* tetragonal VSiAs [P4/nmm]: r²SCAN mass density 5.98 g/cc, cohesive energy (E$_{coh}$) 4.53 eV/atom, density of states at the Fermi energy 0.163 per eV per atom